First-principles data

SnGe3Se4 (Pm, No. 6) was studied in GW (G0W0@PBE), where its calculated energy band gap equals 0.83 eV.
Within DFT (LDA), strontium zirconium tin oxide (Sr2ZrSnO6) (P4/mmm, No. 123) is found to have a mass density of 5.950 g/cc, a mean nearest-neighbour distance of 2.193 angstrom, an a-axis lattice constant of 5.734 angstrom, a cell parameter along the c axis of 4.084 angstrom and a mean bond length between the Sn site and its 6 nearest neighbours of 2.023 angstrom.